Calculated properties

Formula	Symmetry	Theory	Result
C$_{13}$H$_{14}$FNO$_7$S	P2$_1$	r2SCAN+rVV10	quadrupole coupling size (S) 3.62 MHz; highest NQR line (S) 1.86 MHz; field gradient Vzz (F) 27.5 ×10²¹ V/m²; field gradient's asymmetry (F) 0.18
C$_5$H$_5$N$_6$NaO	P2$_1$/c	r2SCAN+rVV10	quadrupole coupling size (O) 8.71 MHz; highest NQR line (O) 2.37 MHz
CaLi$_2$SiO$_4$	I$\bar{4}$2m	r2SCAN meta-GGA	quadrupole coupling size (O) 2.22 MHz; highest NQR line (O) 0.640 MHz
CuGaOS	P21/c	r2SCAN meta-GGA	quadrupole coupling size (Ga) 30.8 MHz; highest NQR line (Ga) 16.3 MHz; field gradient Vzz (O) -8.76 ×10²¹ V/m²; field gradient's asymmetry (O) 0.25; quadrupole coupling size (O) 5.42 MHz; highest NQR line (O) 1.61 MHz
RbNaAl$_2$Si$_2$ (rubidium sodium aluminum silicide)	P4mm	r2SCAN meta-GGA	quadrupole coupling size (Na) 3.31 MHz; highest NQR line (Na) 1.65 MHz; field gradient Vzz (Al) 0.69 ×10²¹ V/m²; field gradient's asymmetry (Al) 0.05; quadrupole coupling size (Al) 2.44 MHz; highest NQR line (Al) 0.731 MHz
ScMg intermetallic	P4/nmm	r2SCAN meta-GGA	quadrupole coupling size (Mg) 0.592 MHz; highest NQR line (Mg) 0.178 MHz
Sr$_2$GaUO$_6$ (strontium gallium uranium oxide)	P2$_1$/c	r2SCAN+U	quadrupole coupling size (Ga) 1.07 MHz; highest NQR line (Ga) 0.574 MHz
La$_2$Zr$_2$O$_7$ (lanthanum zirconium oxide)	C2/m	r2SCAN meta-GGA	quadrupole coupling size (Zr) 9.39 MHz; highest NQR line (Zr) 2.65 MHz
SrBiO(AsO4)	P-1	r2SCAN meta-GGA	quadrupole coupling size (Bi) 801 MHz; highest NQR line (Bi) 132 MHz; field gradient Vzz (As) 4.35 ×10²¹ V/m²; field gradient's asymmetry (As) 0.80; quadrupole coupling size (As) 32.7 MHz; highest NQR line (As) 18.0 MHz
RbNi2S3	R-3m	r2SCAN meta-GGA	quadrupole coupling size (S) 6.57 MHz; highest NQR line (S) 3.48 MHz
Sr$_2$Pt$_4$ZnSn$_3$ intermetallic	P$\bar{4}$m2	r2SCAN meta-GGA	quadrupole coupling size (Zn) 11.2 MHz; highest NQR line (Zn) 3.36 MHz
SrMgZnIn$_2$ intermetallic	I$\bar{4}$m2	r2SCAN meta-GGA	quadrupole coupling size (Mg) 3.47 MHz; highest NQR line (Mg) 1.04 MHz; field gradient Vzz (Zn) -0.71 ×10²¹ V/m²; field gradient's asymmetry (Zn) 0.00; quadrupole coupling size (Zn) 2.08 MHz; highest NQR line (Zn) 0.624 MHz